First-principles data

compound	space group	case	functional	remark	result
thorium osmium silicide (ThOs2Si2)	I4/mmm	-1.5% uniaxial strain parallel to [001]	DFT (PBEsol)	-	density of states within about 0.2 eV of the Fermi level 0.512 states/eV per atom; energy relative to the unstrained cell 2.578 meV/atom; uniaxial stress, positive in tension -3.458 GPa
Ru (ruthenium metal)	-	-	revPBE	-	density of states within about 0.2 eV of the Fermi level 0.856 states/eV per atom
MgAg	Pm-3m	-	vdW-DF-cx	-	density of states within about 0.2 eV of the Fermi level 0.276 states/eV per atom; mean Fermi velocity 13.37 10⁵ m/s
InGaPSb	R3m	-	DFT (PBEsol)	-	density of states within about 0.2 eV of the Fermi level 0.151 states/eV per atom; mean Fermi velocity 3.884 10⁵ m/s
LuMn5	P6/mmm	on the lattice of LuNi5	LDA (VWN)	-	density of states within about 0.2 eV of the Fermi level 1.824 states/eV per atom; largest spin moment on one atom 0.002 μB
1T-titanium(IV) selenide	-	-	rev-vdW-DF2	-	density of states within about 0.2 eV of the Fermi level 0.314 states/eV per atom; mean Fermi velocity 4.174 10⁵ m/s
In5AsSb4	P4/mmm	-	DFT (PBE)	doubtful	density of states within about 0.2 eV of the Fermi level 0.523 states/eV per atom
LaAu3SiAl	P2/m	[100] axis strained by -4.5%, remaining dimensions unchanged	optB88-vdW	-	density of states within about 0.2 eV of the Fermi level 0.367 states/eV per atom; energy relative to the unstrained cell 22.93 meV/atom; uniaxial stress, positive in tension -8.887 GPa
tungsten rhenium selenide (WReSe4)	P-6m2	-	DFT-LDA	-	density of states within about 0.2 eV of the Fermi level 0.557 states/eV per atom
rock-salt zirconium mononitride	Fm-3m	+3% biaxial strain parallel to (001), zero out-of-plane strain	DFT-LDA	-	density of states within about 0.2 eV of the Fermi level 0.335 states/eV per atom; mean Fermi velocity 10.01 10⁵ m/s; energy relative to the unstrained cell 43.63 meV/atom; mean in-plane stress, positive in tension 18.39 GPa
Nb (niobium metal)	-	-	DFT-LDA	-	density of states within about 0.2 eV of the Fermi level 1.474 states/eV per atom; mean Fermi velocity 5.739 10⁵ m/s
NbSSe	-	sheet, +2% biaxial strain in its plane	PW91	-	density of states within about 0.2 eV of the Fermi level 1.010 states/eV per atom; energy relative to the unstrained cell 10.33 meV/atom; mean in-plane stress, positive in tension 2.356 N/m
Ti2MoS2Se4	P3m1	-	DFT-LDA	-	density of states within about 0.2 eV of the Fermi level 0.320 states/eV per atom
Ni4AlSi	P-6m2	-	DFT (PBEsol)	-	density of states within about 0.2 eV of the Fermi level 0.519 states/eV per atom
Hg4SSeTe2	P4/mmm	-	r2SCAN+rVV10	-	density of states within about 0.2 eV of the Fermi level 0.531 states/eV per atom
HfNb2ZrSi4	Pmmm	at 10 GPa	vdW-DF-C09	-	density of states within about 0.2 eV of the Fermi level 0.500 states/eV per atom
zirconium tungsten nitride (ZrWN)	P3m1	-	SCAN	-	density of states within about 0.2 eV of the Fermi level 0.306 states/eV per atom; mean Fermi velocity 6.408 10⁵ m/s
FeB-type LaSi	Pnma	-	DFT (PBEsol)	-	density of states within about 0.2 eV of the Fermi level 0.894 states/eV per atom
intermetallic Al2AgCu	P-6m2	in the Co2AgCu lattice	DFT-LDA	-	density of states within about 0.2 eV of the Fermi level 0.293 states/eV per atom; mean Fermi velocity 7.993 10⁵ m/s
AuZn2	Fm-3m	-	revPBE	-	density of states within about 0.2 eV of the Fermi level 0.357 states/eV per atom; mean Fermi velocity 11.44 10⁵ m/s
chromium molybdenum nitride (CrMoN2)	P-3m1	-1% (0001) biaxial strain	DFT (PBEsol)	-	density of states within about 0.2 eV of the Fermi level 0.635 states/eV per atom; mean Fermi velocity 4.656 10⁵ m/s; energy relative to the unstrained cell 4.125 meV/atom; mean in-plane stress, positive in tension -7.553 GPa
Pb2TaSnO6	P4/mmm	at 2.5 GPa	DFT-LDA	-	density of states within about 0.2 eV of the Fermi level 0.291 states/eV per atom
L12 PtNi3	-	-	DFT (PBEsol)	-	density of states within about 0.2 eV of the Fermi level 1.629 states/eV per atom; spin polarisation near the Fermi level -61.43 %; shear modulus (Hill average) 102.0 GPa; Young's modulus (Hill average) 267.4 GPa; elastic constant C11 319.2 GPa; elastic constant C12 194.1 GPa
CdZn2Se2Te	Imm2	-	DFT (PBEsol)	-	density of states within about 0.2 eV of the Fermi level 0.257 states/eV per atom
TiVO4	I-4m2	started as F222	WC	-	density of states within about 0.2 eV of the Fermi level 0.526 states/eV per atom; spin polarisation near the Fermi level 95.75 %; largest spin moment on one atom 0.946 μB
iridium platinum oxide (IrPtO4)	P-3m1	-0.8% (0001) biaxial strain	r2SCAN+rVV10	-	density of states within about 0.2 eV of the Fermi level 0.425 states/eV per atom; energy relative to the unstrained cell 2.183 meV/atom; mean in-plane stress, positive in tension -3.864 GPa
intermetallic Hf2Au	I4/mmm	+4.5% biaxial strain parallel to (001), zero out-of-plane strain	DFT-LDA	-	density of states within about 0.2 eV of the Fermi level 0.471 states/eV per atom; mean Fermi velocity 3.935 10⁵ m/s
AuSbSe2	P4mm	-	DFT-LDA	doubtful	density of states within about 0.2 eV of the Fermi level 0.276 states/eV per atom
silver lithium fluoride (Ag2Li3F5)	I4/mmm	-	DFT (PBEsol)	doubtful	density of states within about 0.2 eV of the Fermi level 0.223 states/eV per atom
intermetallic RhCuAl2	P4/mmm	in the NiCuAl2 lattice	DFT (PBEsol)	-	density of states within about 0.2 eV of the Fermi level 0.270 states/eV per atom; mean Fermi velocity 7.482 10⁵ m/s
intermetallic Fe7Ni	Im-3m	-1.6% (111) biaxial strain	DFT (PBE)	-	density of states within about 0.2 eV of the Fermi level 1.012 states/eV per atom; spin polarisation near the Fermi level -17.96 %; largest spin moment on one atom 2.528 μB; energy relative to the unstrained cell 6.820 meV/atom; mean in-plane stress, positive in tension -5.783 GPa
GaAlNAs	Pmm2	-3% uniaxial strain along [001]	DFT (PBEsol)	-	density of states within about 0.2 eV of the Fermi level 0.122 states/eV per atom; energy relative to the unstrained cell 2.989 meV/atom; uniaxial stress, positive in tension -2.009 GPa